Calculated properties

Compound  Symmetry  Theory  Remark  Formation energy [eV atom⁻¹]  experiment
MoPt3  Pmmm  r2SCAN+rVV10  -  -0.3  -
Ga3Al4P6Bi  R3m  HSE06  doubtful: it includes the strain energy of another functional's geometry  -0.5  -
Mg2AsI  R3m  PBEsol  -  -0.7  -
Zr3PtRh2Zn3  P-62m  PBEsol  -  -0.7  -
chalcopyrite CuGaTe2  -  PET-MAD-S 1.6 (machine-learned potential)  -  -0.4  formation enthalpy = -168.2 kJ/mol
Ti6CN5  P-6m2  PBEsol  -  -1.3  -
V3WSi2C2  P3m1  MS-PBEl  -  -0.4  -
Ti3C  Cmcm  HSE06  -  -0.4  -
Al2CTe  I-42d  r2SCAN+D3(BJ)  -  -0.3  -
LiAg  R-3m  RPA@r2SCAN  -  -0.1  -
ordered Ag2Si0.5Ge0.5Se2.5S0.5  Cm  vdW-DF3-opt1  doubtful: it includes the strain energy of another functional's geometry  -0.2  -
LaSi5  Immm  HSE06  -  -0.1  -